Calculated properties

## F_O in amorphous In-Ga-Zn-O (In:Ga:Zn = 5:1:6), charge state +1, fluoride ion, F–Zn bond lengths 1.98, 2.03 and 2.06 Å
DFT (r2SCAN) results
remark: a learned potential made the glass
highest harmonic wavenumber of the defect with the host atoms frozen: 390 cm⁻¹
net charge on that F (Bader partitioning): -0.80 e

## fcc nickel, Cd at a substitutional site
DFT (PBEsol) results
remark: the same calculation in RPBE missed its lab check
defect relaxation volume: 7.8 Å^3
rate of change of formation energy with (111) in-plane biaxial tensile strain: -156 meV/%
strain derivative of the defect formation energy under uniaxial tension along [100]: -30 meV/%

## gas-phase dissociative ionization e⁻ + P(tBu) → P + tBu⁺ + 2 e⁻
r2SCAN-D4//ωB97X-D3(BJ) results
remark: not checked against measurements
thermochemical reaction threshold ΔE(0 K): 9.04 eV

## a-Si2N2O with mixed termination (1.7 NH2 + 3.4 OH + 3.4 NH per nm²), reaction N-H* + MoCl5 → N-MoCl4* + HCl at a full inhibitor layer of (dimethylamino)trimethylsilane (bound by SiMe3(NMe2) + H* → SiC3H9* + C2H7N; 2.5 per nm²), 10 Pa gas pressure, 1.18 nm² cell
transition-state theory on HSE06-D3(BJ)//r2SCAN+rVV10 results
remark: not checked against measurements; its edge-sharing tetrahedra may be unusually reactive; its electronic state is in doubt; one patch of a glass that a learned potential made; the slab has a lower form; with estimated vibrations
kB T² d ln k/dT for the reaction from the adsorbed state at 400 °C: 0.29 eV
decadic logarithm of the rate coefficient in s⁻¹ for reaction out of the adsorbed state at 400 °C: 7.4

## bare Si(001)-2×1, band of the antisymmetric Ge-H stretch of GeH2 bonded to Ge (one mode per cell) at the reacting site after the step Ge2H6(g) → Ge2H5* + H* (at neighbouring atoms of two dimers in one row (bare Si and bare Si)), lateral cell size 2.4 nm²
r2SCAN+rVV10 results
remark: the product may have lower forms
average bond length for the stretching mode: 1.526 Å
k∥ (Cartesian, interatomic, along the bond): 16.4 eV/Å²

## atomic oxygen occupying a subsurface interstice of aluminum/iridium-terminated IrAl(110), O coverage 5.9 atoms/nm² (3 per cell), most weakly bound atom at its most stable subsurface site within 2.15 Å of the surface, the rest staying adsorbed
r2SCAN+rVV10 on rescaled rev-vdW-DF2 geometries results
remark: the same calculation in rev-vdW-DF2 missed its lab check on pure metals; metastable, as a structure with another adatom moved lies lower
E_rel with respect to O_ads: 2.80 eV

## reactant-complex minimum on the gas-phase potential energy surface for WCl5 + SiH(NH2)3 → WHCl4 + SiCl(NH2)3, doublet; second reactant: a molecular model of a hydride on nitride; surface modeled: silicon nitride
ωB97X-D3(BJ) results
W–Cl separation for the bond that undergoes scission in the reaction: 2.33 Å
Mayer bond order of the W–Cl bond broken in the reaction: 1.03
Si–H separation for the bond that undergoes scission in the reaction: 1.47 Å
Mayer bond order of the Si–H bond broken in the reaction: 0.98
r_W–H (bond formed during the reaction): 3.68 Å
W-H Mayer bond order (bond formed by the reaction): 0.00

## slab model of the monoclinic ZrO2 (011) surface (P21/c, free-standing, 8 cation layers), 1 HCl(ads) per side per cell, cell area 38 Å²
r2SCAN+rVV10 results
remark: not checked against measurements; sensitive to the arrangement of H
abs(E_vac(top face) − E_vac(bottom face)): 0.00 eV
ΔIP vs. bare film (bulk VBM reference, mean of both surfaces): 1.71 eV